DFT results

rev-vdW-DF2 predicts that atomic I on PtSi(011) (axes b < a < c, Si-terminated) already carrying 6.3 I per square nanometre (lateral cell area: 1.58 nm²) (remark: this method missed its lab check on clean surfaces; the surface itself rearranges) has an adsorption energy (negative if bound) of -1.42 eV and a change in adsorption energy from the clean surface (positive if weaker) of 1.31 eV.
r²SCAN+rVV10 predicts that GaMe3 adsorbed on bare tetragonal SrTiO3(001), SrO-ended (molecular adsorption, coverage 0.83 nm⁻²) (remark: not checked against measurements; the real surface's reconstruction is left out) has an adsorption energy (negative if bound) of -2.35 eV.
r²SCAN+rVV10//rev-vdW-DF2 predicts that Si3H8* on acac-precovered NiSi(111) (mixed Ni–Si termination, 1.9 acac ligands/nm²) (1.54 nm² cell, acac: acetylacetonate) (remark: the same calculation in rev-vdW-DF2 missed its lab check on clean surfaces; an adsorbed state may be short-lived) has an adsorption energy (negative if bound) of -0.54 eV.
ωB97M-V//r²SCAN+rVV10 predicts that XeF2 adsorbed on Si(111), with one Cl on each top Si atom (coverage 0.87 per nm², intact) (remark: not checked against measurements; at best metastable, as a reacted form is lower in r2SCAN+rVV10) has an adsorption energy (negative if bound) of -0.23 eV.
rev-vdW-DF2//r²SCAN+rVV10 gives NH2 adsorbed on AlN(0001), F-terminated at θ = 3/4 with respect to top Al (molecular adsorption, coverage 1.00 nm⁻²) (remark: not checked against measurements; the slab has an unscreened polarization field; a bond of the surface opens) an adsorption energy (negative if bound) of -2.10 eV.
RPBE//rev-vdW-DF2 gives atomic Cl adsorbed on Al-terminated D023-ZrAl3(110) (remark: the same calculation in rev-vdW-DF2 missed its lab check) an adsorption energy (negative if bound) of -3.73 eV and a formation energy (against HCl(g) and H2(g)) of -1.52 eV.
optB88-vdW//rev-vdW-DF2 gives cyclo[C(CHCH3)CHCHCHCH] adsorbed on Ru/Si-terminated CsCl-type RuSi(110) precovered with 12.3 Si per nm² (0.97 nm² cell) (remark: the same calculation in rev-vdW-DF2 missed its lab check on clean surfaces) an adsorption energy (negative if bound) of -1.60 eV.
RPBE//rev-vdW-DF2 predicts that NO adsorbed on Rh(111) precovered with 2.5 Me-amd per nm² (1.57 nm² cell, Me-amd: N,N'-dimethylacetamidinate) (remark: the same calculation in rev-vdW-DF2 missed its lab check on clean surfaces) has an adsorption energy (negative if bound) of -2.01 eV.
optB88-vdW//rev-vdW-DF2 predicts that H2 adsorbed on Al-terminated γ-TiAl(110) precovered with 4.4 N(CH3)2 per nm² (1.37 nm² cell) (remark: the same calculation in rev-vdW-DF2 missed its lab check on clean surfaces) has an adsorption energy (negative if bound) of -0.11 eV and a change in adsorption energy from the clean surface (positive if weaker) of -0.05 eV.
r²SCAN+rVV10//rev-vdW-DF2 predicts that Rh(CH2CHCH2)(CO)2(ads) on (Al,Rh)-terminated RhAl(110) with preadsorbed Al (15.8 nm⁻²) (lateral cell area: 1.01 nm²) (remark: the same calculation in rev-vdW-DF2 missed its lab check on clean surfaces; the surface itself rearranges) has an adsorption energy (negative if bound) of -1.91 eV.
r²SCAN+rVV10 predicts that N2H4 adsorbed on bare wurtzite-phase ZnO(10-10) (molecular adsorption, coverage 0.75 nm⁻²) has an adsorption energy (negative if bound) of -1.99 eV.
RPBE//rev-vdW-DF2 gives adsorbed TaF5 on the Si-terminated (10-12) surface of TaSi2 at a preadsorbed Si coverage of 11.8 atoms nm⁻² (lateral cell area: 1.53 nm²) (remark: the same calculation in rev-vdW-DF2 missed its lab check on clean surfaces) an adsorption energy (negative if bound) of -0.22 eV and a change in adsorption energy from the clean surface (positive if weaker) of -0.28 eV.
HSE06-D3//r²SCAN+rVV10 predicts that MoCl5 on anatase TiO2(101) after fluorination to 5.2 terminal and 5.2 bridging F per nm² (molecular adsorption, coverage 0.86 nm⁻²) (remark: not checked against measurements; the program warned about an electronic state; the gap nearly closes, so it's sensitive to the cell and method) has an adsorption energy (negative if bound) of -0.59 eV.
RPBE-D3//r²SCAN+rVV10 predicts that NMe3 adsorbed on bare monoclinic ZrO2(-111) (coverage 0.75 per nm², intact) has an adsorption energy (negative if bound) of -1.27 eV.
r²SCAN+rVV10 predicts that Ru(EtCp)2 adsorbed on bare Ge(100), with buckled dimers (p(2×2)) (coverage 0.78 per nm², intact) (remark: this method missed its lab check; partly dissociated, with a bond stretched by over 18%) has an adsorption energy (negative if bound) of -1.56 eV.
HSE06-D3//r²SCAN+rVV10 predicts that MoO2Cl2 adsorbed on bare amorphous HfO2 (coverage 0.84 per nm², intact) (remark: not checked against measurements; one small patch, and a learned potential made the glass) has an adsorption energy (negative if bound) of -3.23 eV.
r²SCAN+rVV10//rev-vdW-DF2 gives IrF6 adsorbed on Si-terminated IrSi(011) (b < a < c) precovered with 7.6 Cl nm⁻² (lateral cell area: 1.57 nm²) (remark: the same calculation in rev-vdW-DF2 missed its lab check on clean surfaces) an adsorption energy (negative if bound) of -2.74 eV.
RPBE//rev-vdW-DF2 gives HCOOH on Ir(111) in the presence of preadsorbed acac (3.1 ligands/nm²) (1.61 nm² cell, acac: acetylacetonate) (remark: the same calculation in rev-vdW-DF2 missed its lab check on clean surfaces; the layer rearranges into a lower form than its reference; the layer has a lower arrangement that the search missed; the search may have missed a lower arrangement of the layer) an adsorption energy (negative if bound) of -0.30 eV.
r²SCAN+rVV10 predicts that W(NtBu)2(NMe2)2 adsorbed on bare In0.5Ga0.5As(110) (molecular adsorption, coverage 0.51 nm⁻²) (remark: this method missed its lab check; the alloy is an ordered stand-in) has an adsorption energy (negative if bound) of -1.48 eV.
RPBE//rev-vdW-DF2 gives (CH3)3CNH2 adsorbed on Ru(0001) precovered with 7.9 NH per nm² (1.02 nm² cell) (remark: the same calculation in rev-vdW-DF2 missed its lab check on clean surfaces; the layer rearranges into a higher form than its reference, and a lower one may exist) an adsorption energy (negative if bound) of 0.74 eV and a change in adsorption energy from the clean surface (positive if weaker) of 1.05 eV.
rev-vdW-DF2 gives Mo(PhEt)2 adsorbed on Mo(321) precovered with 0.6 PhEt per nm² (1.67 nm² cell, PhEt: ethylbenzene) (remark: this method missed its lab check on clean surfaces; an adsorbate's ring lies on the surface, and has nearly left its metal) an adsorption energy (negative if bound) of -5.55 eV and a change in adsorption energy from the clean surface (positive if weaker) of 0.20 eV.
RPBE//rev-vdW-DF2 gives Al(CH3)2Cl adsorbed on Al/Co-terminated CoAl(110) precovered with 14.3 Al per nm² (0.91 nm² cell) (remark: the same calculation in rev-vdW-DF2 missed its lab check on clean surfaces; it may split as it lands) an adsorption energy (negative if bound) of -0.95 eV.
RPBE-D3//r²SCAN+rVV10 predicts that SiH2Cl2 adsorbed on GaN(10-10), with one F on each top Ga and one H on each top N (coverage 1.01 per nm², intact) (remark: not checked against measurements; at best metastable, as a reacted form is lower in r2SCAN+rVV10) has an adsorption energy (negative if bound) of -0.47 eV.
r²SCAN+rVV10//rev-vdW-DF2 predicts that Si2H6 on Co/Si-terminated CoSi(100) with preadsorbed Cp (1.9 nm⁻²) (lateral cell area: 1.56 nm²) (remark: the same calculation in rev-vdW-DF2 missed its lab check on clean surfaces; it may split as it lands; the slab's lower magnetic state isn't used) has an adsorption energy (negative if bound) of -2.70 eV.